Computed values

K2SiSe3 (C2/m) was studied in r2SCAN+rVV10, where its electron mass (along b) equals 0.57 m_e, its electron mass (at 22° from [101]) equals 0.63 m_e and its electron mass (along [10−1]) equals 2.4 m_e. Within r2SCAN+U, Sr2TaVO6 (P21/c) is found to have an electron mass (normal to the ab plane) of 0.71 m_e, an electron mass (along a) of 1.4 m_e and an electron mass (along b) of 1.4 m_e. Within r2SCAN+rVV10, monoclinic TlSrO2Br (P2_1/m) is found to have an electron mass (at 6° from [101]) of 0.52 m_e, an electron mass (at 16° from [10−1]) of 0.63 m_e and an electron mass (along b) of 0.64 m_e. LiIn2AsSe2 (I-4m2) was studied in r2SCAN+rVV10, where its electron mass (in the ab plane) equals 0.12 m_e and its electron mass (along c) equals 0.13 m_e.